{"formula": "CuSbSe", "sg": "Pmn2_1, orthorhombic", "xc": "PBEsol", "bulk elastic modulus [GPa]": 80}